According to PBEsol, Rb<sub>2</sub>KNbO<sub>4</sub> [I-42m, #121] has a bulk modulus B of 32 GPa.
At the PBEsol level, BaPbTe<sub>2</sub> [R3m, #160] shows a bulk modulus B of 36 GPa.
According to PBEsol, LiBeZrAu [F-43m, #216] has a bulk modulus B of 120 GPa.
According to SevenNet-l3i5 (machine-learned potential), Ba2Bi2O7 [Imma] has a bulk modulus B of 87 GPa.
At the SevenNet-l3i5 (machine-learned potential) level, TaAgCu<sub>4</sub> [F-43m, #216] shows a bulk modulus B of 162 GPa.
According to PBEsol, Nb<sub>3</sub>IrPt<sub>2</sub> [P4/mmm, #123] has a bulk modulus B of 264 GPa.
According to PET-OMat-S (machine-learned potential), TaNbCN [Pmm2, #25] has a bulk modulus B of 300 GPa.
According to PBEsol, Ti<sub>4</sub>Ni<sub>4</sub>In<sub>2</sub>SbP [I-4, #82] has a bulk modulus B of 143 GPa.
At the PBEsol level, Pd<sub>2</sub>Al<sub>3</sub>Sn [Pn-3m, #224] shows a bulk modulus B of 117 GPa.
According to r2SCAN, Pd2AlSn3 [Pn-3m] has a bulk modulus B of 97 GPa.
According to PBEsol, Sr<sub>2</sub>Zn<sub>2</sub>GeSn [P-6m2, #187] has a bulk modulus B of 46 GPa.
According to PET-MAD-S 1.6 (machine-learned potential), BaCu<sub>2</sub>SnS<sub>3</sub>Se [P1, #1] has a bulk modulus B of 38 GPa.
According to PET-OMAD-S (machine-learned potential), GaB<sub>4</sub>P<sub>4</sub>Sb [I-4, #82] has a bulk modulus B of 131 GPa.
According to r2SCAN, Mg<sub>5</sub>S<sub>4</sub>Te [I-4m2, #119] has a bulk modulus B of 54 GPa.
At the SevenNet-0 (machine-learned potential) level, Cs<sub>2</sub>K<sub>2</sub>ZnBiP [R3m, #160] shows a bulk modulus B of 11 GPa.
According to HISS, TaNbSb<sub>2</sub>O<sub>10</sub> [Amm2, #38] has a bulk modulus B of 94 GPa.
At the PET-MAD-S 1.6 (machine-learned potential) level, ZnSc<sub>2</sub>Hf [P4/mmm, #123] shows a bulk modulus B of 69 GPa.
According to PET-OMat-S (machine-learned potential), Hf2NiAl [Pmm2] has a bulk modulus B of 112 GPa.
According to SevenNet-l3i5 (machine-learned potential), Ni3InSn2 [P6/mmm] has a bulk modulus B of 110 GPa.
At the Stillinger-Weber (force field) level, Hg4SSeTe2 [Amm2] shows a bulk modulus B of 49 GPa.
At the SevenNet-0 (machine-learned potential) level, Ca<sub>2</sub>ThTeS<sub>3</sub> [Amm2, #38] shows a bulk modulus B of 33 GPa.
According to PET-OMat-S (machine-learned potential), VMoN2 [P312] has a bulk modulus B of 333 GPa.
According to PET-MAD-S 1.6 (machine-learned potential), Al<sub>2</sub>SnTe [I-42d, #122] has a bulk modulus B of 41 GPa.
At the HSE06 level, VNiSi [Imma, #74] shows a bulk modulus B of 232 GPa.
According to PBEsol, InAl<sub>4</sub>As<sub>3</sub>Bi<sub>2</sub> [Imm2, #44] has a bulk modulus B of 55 GPa.
According to MACE-MPA-0 (machine-learned potential), Ta<sub>2</sub>MoCB<sub>2</sub> [Pm, #6] has a bulk modulus B of 235 GPa.
At the PBEsol level, Bi-I shows a bulk modulus B of 39 GPa. In the lab, it shows a bulk modulus of 31.5 GPa (I).
At the SevenNet-l3i5 (machine-learned potential) level, Ir<sub>3</sub>Ga [P4/mmm, #123] shows a bulk modulus B of 270 GPa.
According to PBEsol, Ta<sub>3</sub>V<sub>2</sub>W [Cmmm, #65] has a bulk modulus B of 219 GPa.
At the optPBE-vdW level, PoTeCl<sub>2</sub> [C2/m, #12] shows a bulk modulus B of 16 GPa.
At the PBEsol level, Ta<sub>4</sub>AuC<sub>2</sub>As [P-6m2, #187] shows a bulk modulus B of 235 GPa.
According to Stillinger-Weber (force field), Cd<sub>2</sub>HgZnTe<sub>4</sub> [Pm, #6] has a bulk modulus B of 45 GPa.